SrS4O13 (space group C2/c, monoclinic) was studied in r2SCAN+rVV10, where its static dielectric constant equals 5.5.